Calculated properties

According to PBEsol, the (10-10) surface of CaCuSn in P-62m (19.1 Å film) has a density of states within about 0.2 eV of the Fermi level of 0.504 states/eV per atom. According to r2SCAN+rVV10, the (100) surface of Co2Cu5 in Immm (6.1 Å film) (remark: doubtful) has a density of states within about 0.2 eV of the Fermi level of 0.448 states/eV per atom and a spin polarisation near the Fermi level of -10.40 %. According to HSE06, a (110)-oriented film of Au₂PtLa₈ (thickness ≈ 10 Å, indices referred to the ordered cell, Lu substituted for the outermost La) has a density of states within about 0.2 eV of the Fermi level of 0.925 states/eV per atom. According to PBEsol, a (11-20)-oriented film of Ge₄C (parent-cubic {110} orientation, with a thickness of about 7 Å) has a density of states within about 0.2 eV of the Fermi level of 0.348 states/eV per atom. At the HSE06 level, NiPt₂Ge₄(11-20) surface in R-3m, no. 166 (thickness t = 3.9 Å) shows a density of states within about 0.2 eV of the Fermi level of 0.459 states/eV per atom. At the r2SCAN+D3(BJ)-ATM level, Al₅Pd₂Zr(100) surface in I4/mmm, no. 139 (thickness t = 8.2 Å) shows a density of states within about 0.2 eV of the Fermi level of 0.398 states/eV per atom. At the PBEsol level, Zn₈Cu(100) surface in I4/mmm, no. 139 (thickness t = 8.0 Å) (remark: doubtful) shows a density of states within about 0.2 eV of the Fermi level of 0.399 states/eV per atom. According to LDA, a (0001)-oriented film of Al₃Cr (with a thickness of about 9 Å) has a density of states within about 0.2 eV of the Fermi level of 0.552 states/eV per atom, a spin polarisation near the Fermi level of 14.49 % and a largest spin moment on one atom of 1.978 μB.